| formula | space group | theory | result |
|---|---|---|---|
| Sc2Rh3Zn2 | C2/m | r²SCAN | elastic constant (C11) 211 GPa; elastic constant (C12) 99.5 GPa; elastic constant (C13) 90.6 GPa; elastic constant (C22) 228 GPa; elastic constant (C23) 80.0 GPa; elastic constant (C33) 216 GPa |
| antiperovskite Nd₃InN | - | r²SCAN | plasma frequency 3.19 eV; rms Fermi velocity 5.26 ×10⁵ m/s; resistivity times mean free path 25.4 ×10⁻¹⁶ Ω m² |
| HfTaMoO₆ | P3̄1c | r2SCAN+U | distance to the next valence band of its spin 0.11 eV |
| C₇H₈N₂O₄S | P1̄ | r2SCAN+rVV10 | distance to the next valence band 0.07 eV |